DFT results

## boron nitride (F4̄3m, cubic), vacancy on the B sublattice next to a Mg-on-B substitution, charge -1, spin 1/2, about C1 symmetry, nucleus: N with 3 B at 1.51 to 1.53 Å, with the most spin
r2SCAN on HSE06 geometries results
remark: the ground state is unsure; in a test radical the isotropic part was over 25% off the all-electron value
¹⁴N isotropic hyperfine coupling constant: 52.3 MHz
¹⁴N anisotropic hyperfine constant b (A∥ = a + 2b): 29.4 MHz

## w-aluminum nitride, Sc-on-Al substitution next to a Be-on-Al substitution, charge 0, spin 1/2, about C1 symmetry, nucleus: N with 3 Al at 1.88 to 1.89 Å, with the most spin
DFT-HSE06 results
¹⁴N isotropic hyperfine coupling constant: 22.8 MHz
¹⁴N anisotropic hyperfine constant b (A∥ = a + 2b): 35.6 MHz
quadrupolar coupling constant CQ for nitrogen-14: 5.68 MHz
electric field gradient asymmetry parameter: 0.01
N↑ − N↓ in the atom's Voronoi cell: 0.771 electrons
net s-electron spin within the atom's projector augmented-wave sphere: 0.018 electrons

## wurtzite gallium(III) nitride, Rh-on-Ga substitution, charge 0, spin 1, about C3v symmetry, nucleus: N with 4 Ga at 1.94 to 1.95 Å, 4.93 Å from the atom with the most spin, mean of 6 alike
PBEsol on HSE06 geometries results
¹⁴N isotropic hyperfine coupling constant: 2.47 MHz
¹⁴N anisotropic hyperfine constant b (A∥ = a + 2b): 0.39 MHz
quadrupolar coupling constant CQ for nitrogen-14: -0.16 MHz
N↑ − N↓ in the atom's Voronoi cell: 0.015 electrons